Sn2SiO4 in I4_1/amd, #141 by r2SCAN+rVV10 => average volume per atom 17.2 Å³ per atom
PtLaPO in P6_3/mmc, #194 by r2SCAN+rVV10 => average volume per atom 18.7 Å³ per atom